Calculations on Fe₄IrTi (No. 216) (+2.4% uniaxial strain along [001]) with r²SCAN (remark: doubtful) yield a volume of 13.0 A^3/atom.

With r²SCAN, we obtain for BrCl₆Cs₂Cu (No. 139) (+4.5% shear strain between [001] and [100]) a ΔE vs. the undeformed cell of 0.859 meV/atom and a shear stress of 0.199 GPa.

Calculations on Cd₄Hg₂SSeTe₄ (No. 21) (-0.5% biaxial strain in the (001) plane) with CAM-B3LYP yield a theoretical band gap of 3.14 eV.

With r²SCAN, we obtain for CdHgS₄Sn₂ (No. 42) (on the lattice of CdHgZn2S4) a theoretical band gap of 0.00 eV.

With PBEsol, we obtain for N₈Ti₃Y₅ (No. 166) a volume of 12.2 A^3/atom.

Calculations on BaMnO₆Os (No. 149) with PBEsol yield a theoretical band gap of 0.00 eV.

Calculations on Au₃BaMg₂ (No. 123) with PBEsol yield a bulk modulus K of 66 GPa.

With HSE06, we obtain for sphalerite TeZn (+1.12% shear strain between [110] and [001]) an electron effective mass m* of 0.11 m0. In the lab, unstrained TeZn (cubic, F-43m) shows an electron mass of 0.122 m_e.